Simulation summary

thermal atomic layer deposition of Ni2Si on the Ni-terminated (100) surface of δ-Ni2Si (lattice parameters b < a < c) by sequential exposure to Ni(PF3)4 and SiH2I2, doses: 10 Pa for 2 s then 100 Pa for 10 s, with 5 s purges
functional: a mean-field microkinetic model on r²SCAN+rVV10//rev-vdW-DF2 (worse than guessing on published processes)
remark: this model missed its lab check; growth from the precursor alone may be false; some by-products' volatility is assumed; saturation is unsure, as dense layers rebuild the surface; unlimited, CVD-like growth from an endless supply of gas, off the film's composition
net growth per cycle of nickel at a deposition temperature of 100 °C: 0.37 atoms/nm²
net growth per cycle of silicon at a deposition temperature of 100 °C: 0.74 atoms/nm²
net growth per cycle of nickel at a deposition temperature of 200 °C: 1.9 atoms/nm²
net growth per cycle of silicon at a deposition temperature of 200 °C: 3.9 atoms/nm²
net growth per cycle of nickel at a deposition temperature of 300 °C: 1.1 atoms/nm²
net growth per cycle of silicon at a deposition temperature of 300 °C: 2.1 atoms/nm²

thermal ALD of NiSi on Ni/Si-terminated NiSi(111) from NiCp2, then Si3H8, doses: 10 Pa for 2 s then 100 Pa for 10 s, with 5 s purges
functional: a mean-field microkinetic model on rev-vdW-DF2 (worse than guessing on published processes)
remark: this model missed its lab check; the model has no sink for the precursor's carbon, so any that stays limits growth; no growth of NiSi, with solid C favoured; that may be false, as this functional puts deposition too far uphill
net growth per cycle of nickel at a deposition temperature of 300 °C: 0.00 atoms/nm²
net growth per cycle of silicon at a deposition temperature of 300 °C: 0.00 atoms/nm²
net growth per cycle of nickel at a deposition temperature of 400 °C: 0.00 atoms/nm²
net growth per cycle of silicon at a deposition temperature of 400 °C: 0.00 atoms/nm²

NiCl2/SiH4 thermal ALD of NiSi2 (NiCl2 dosed first) on Si-terminated NiSi2(111), doses: 10 Pa for 2 s then 100 Pa for 10 s, with 5 s purges
functional: a mean-field microkinetic model on r²SCAN+rVV10//rev-vdW-DF2 (worse than guessing on published processes)
remark: this model missed its lab check; growth from the precursor alone may be false; some by-products' volatility is assumed; saturation is unsure, as dense layers rebuild the surface; no growth of NiSi2; that may be false, as this functional puts deposition too far uphill; not yet steady; deposition starts late, within 200 more cycles
net growth per cycle of nickel at a deposition temperature of 200 °C: 0.11 atoms/nm²
net growth per cycle of silicon at a deposition temperature of 200 °C: 0.053 atoms/nm²